Computed values

compound, symmetry, case, method, remark, isotropic ¹¹⁹Sn hyperfine coupling constant A_iso [MHz], anisotropic part (A∥ − a)/2 of the ¹¹⁹Sn hyperfine interaction [MHz]
rutile SnO2, P42/mnm, "Cr on Sn's site, charge -1, spin 3/2, about D2h symmetry, nucleus: Sn with 6 O at 2.04 to 2.09 Å, 3.15 Å from the atom with the most spin, mean of 2 alike", PBEsol on HSE06 geometries, not a gapped ground state in this method; the isotropic part lacks core polarization, -250, -2.18